Computed values

Task: estimate the r2SCAN+rVV10 result for (Sr, W) co-doped monoclinic ZrO2 (P21/c) with 6.25% Sr and 6.25% W on the cation sites (relaxed lattice parameters and positions (zero stress), one Zr28Sr2W2O64 SQS, no configurational averaging).
Answer: mass per unit volume 6.049 g/cm^3 and effective polar vibrational mode frequency 329 cm^-1